First-principles data

Calculations on a regular Si-Si bond with added F near the interface of nitrided SiO2 on Si(001) (1.2 Å into the Si from interface 1) with DFT (r2SCAN) (remark: one site in one model; shallow levels aren't counted; the defect moves or rebonds away from this site) yield a ground-state charge state in the p-type limit (EF at the Si VBM) of 1 e and a stable defect charge at the n-type limit of the Si gap (EF = E_CBM) of -1 e.
With hybrid DFT (HSE06), we obtain for near-interface trivalent silicon (two Si back bonds, one O back bond), HfSiO4 on Si(001) (0.7 Å below the upper HfSiO4/Si(001) interface (interface 1), in the Si) (remark: one site in one model; shallow levels aren't counted) a ground-state charge state in the p-type limit (EF at the Si VBM) of 1 e and a stable defect charge at the n-type limit of the Si gap (EF = E_CBM) of -1 e.